Calculated properties

With DFT (r2SCAN), we obtain for MnFe7C in I-4m2 a net moment of 2.3 μB/atom. Calculations on Rb2Zn3SiP4 in C222 with LAK yield a net moment of 0.0 μB/atom. Calculations on Ti2W3SiC4 in P-6m2 with DFT (PBE) yield a net moment of 0.0 μB/atom. Calculations on HgCd3 in R-3m with DFT (r2SCAN) yield a net moment of 0.0 μB/atom. Calculations on PtBe12 in I4/mmm with DFT (PBE) yield a net moment of 0.0 μB/atom. Calculations on VNiAs in Pnma with DFT (r2SCAN) yield a net moment of 0.0 μB/atom. Calculations on Mn2SbF7 in Cm with r²SCAN+rVV10 yield a net moment of 0.0 μB/atom. Calculations on SnP2S in Pmn2_1 with r²SCAN+rVV10 yield a net moment of 0.0 μB/atom. Calculations on Tl2ZnBr4 in P4_2/mcm with DFT (r2SCAN) yield a net moment of 0.0 μB/atom. With DFT (r2SCAN), we obtain for KCuZn2S3 in P4_2/mmc a net moment of 0.0 μB/atom. Calculations on RbFe2Te3 in Cmcm with DFT (PBE) yield a net moment of 0.0 μB/atom. Calculations on CsAgCd2F6 in Pmc2_1 with r²SCAN+rVV10 yield a net moment of 0.0 μB/atom.